Computed values

Compound	Symmetry	Method	Remark	Energy relative to the composition-weighted average of CaPd2P4 and CaPd2As4 in their I4/mmm forms [meV atom⁻¹]
CaPd2As3P	Imm2, orthorhombic	DFT-PBEsol	doubtful: the cell and its end members may not have kept one structure	12.02
CaPd2AsP3	Imm2, orthorhombic	DFT-HSE06	doubtful: the cell and its end members may not have kept one structure	17.23